{"formula": "low-k organosilicate glass (SiCOH) with a 2:3 CH3:Si ratio (Si₂₇C₁₈O₄₅H₅₄ supercell)", "case": "one H2O molecule, at the bottleneck of one simulation cell, in a ring of 7 Si and 7 O, centered 2.22 Å from the nearest atom of the unperturbed glass, shortest contact H–H 1.95 Å", "xc": "transition-state theory on r2SCAN+rVV10", "remark": "not checked against measurements; the glass is a bond-switching model; may hold only below about 10^5 Pa; a lower path may be missing; uncertain by an order of magnitude or more; a real film may be far more permeable", "log₁₀[P/(mol m⁻¹ s⁻¹ Pa⁻¹)] (that cell, dilute gas, 25 °C)": -16.8}